According to RPBE//rev-vdW-DF2, the reaction N2H4* → NH2NH* + H* on Ru(0001) precovered with 1.9 (MeCp) per nm² (1.59 nm² cell) (remark: the clean surface's cell may differ in width) has a ΔΔE_TS (covered − clean, each vs. gas phase) of 0.42 eV.

At the optB88-vdW//rev-vdW-DF2 level, the reaction MoH2Cp2* → MoH2(Cp)* + (Cp)* on Mo(110) precovered with 11.4 NH per nm² (slab cell with a surface area of 1.75 nm²) (remark: the same calculation in rev-vdW-DF2 missed its lab check on clean surfaces' barriers; the clean surface was searched harder than the layer; it binds differently on the clean surface) shows a ΔΔE_TS (covered − clean, each vs. gas phase) of 5.11 eV.